First-principles data

crystal	space group	case	measured	method	remark	result
In2S3	C2/m	+1% biaxial strain in the (001) plane	unstrained In2S3 (β, tetragonal, spinel type, I41/amd): smallest direct gap 2.03 eV	DFT (PBEsol)	-	computed smallest direct gap 0.983 eV
Ca4Ga6O13	I-43m, No. 217	-	-	MACE-MPA-0 (machine-learned potential)	-	shear modulus (Hill average) 25.47 GPa; Young's modulus (Hill average) 69.16 GPa; elastic constant C11 110.5 GPa; elastic constant C12 66.28 GPa; elastic constant C44 27.99 GPa; Poisson's ratio (Hill average) 0.358
Nb8Hf	I4/mmm, No. 139	-	-	DFT (LDA)	-	computed band gap 0.00 eV
TiRhPtAu	Pmmm, No. 47	-	-	hybrid DFT (HSE06)	-	elastic Debye temperature 372.6 K
TaRuRhGa	F-43m, No. 216	at the lattice parameters of ZrRuRhGa	-	MS0	-	density of states within about 0.2 eV of the Fermi level 1.021 states/eV per atom; mean Fermi velocity 2.261 10⁵ m/s
Zn5STe4	Imm2, No. 44	-	-	DFT (PBEsol)	-	electron effective mass 0.10 electron masses
Zr6Al2GaC3	C2/m, No. 12	-3% (001) biaxial strain, out-of-plane dimension fixed	-	DFT (r2SCAN)	-	mean distance to the nearest neighbour 2.436 Å; shortest distance from Zr to its first shell of neighbours 2.260 Å; longest distance from Zr to its first shell of neighbours 2.269 Å
Cd2Hg2ZnS5	R3m, No. 160	-0.75% equibiaxial strain in (0001)	-	r²SCAN+D4	-	volume 24.0 Å³ per atom
MgCdZnO3	R3m, No. 160	-	-	DFT (PBEsol)	doubtful	hole mass (harmonic mean over directions) 0.567 m_e
AgCuIn2Te4	I-42m, No. 121	-	-	r²SCAN+D3(BJ)	doubtful: the gap is so narrow that the bands may be inverted	hole mass (harmonic mean over directions) 0.113 m_e
BaYAg4	C2/m, No. 12	-	-	DFT (r2SCAN)	-	computed band gap 0.00 eV
Fe2Pt3Co	C2/m	-	-	DFT (r2SCAN)	-	magnetic moment 1.65 μB per atom
CuInSiSe4	I-4, No. 82	-	-	TPSS	-	volume 25.7 Å³ per atom
D1a MoNi4	-	+3% equibiaxial strain in (001)	-	SevenNet-0 (machine-learned potential)	-	energy relative to the unstrained cell 7.455 meV/atom; mean in-plane stress, positive in tension 3.122 GPa
FeAuNi	I4mm, No. 107	-	-	BLYP	-	magnetic moment 1.17 μB per atom
Ag2Cu	I4/mcm, No. 140	-	-	DFT (r2SCAN)	-	density 9.791 g/cm³; mean distance to the nearest neighbour 2.576 Å; lattice constant a 6.240 Å; lattice constant c 4.865 Å; mean distance from the Ag site to its 15 nearest neighbours 3.003 Å